Simulation summary

- TaRh$_{5}$ [Cmmm]: r2SCAN Debye temperature derived from elastic moduli 456.6 K
- TiCl$_{3}$, nanosheet: WC electronic density of states near the Fermi level (within about 0.2 eV) 0.886 states/eV per atom, spin polarization ratio near the Fermi energy 100 %, highest spin moment of any atom 0.774 μ_B
- C$_{6}$H$_{4}$ClNO [P2$_{1}$], biaxial ε$_{∥}$ = +1%, (100) plane: mTASK (remark: doubtful) conduction-band effective mass 5.05 m_0
- In$_{2}$Ga$_{4}$AlP$_{7}$ [R3m]: r2SCAN calculated minimum direct band gap 1.541 eV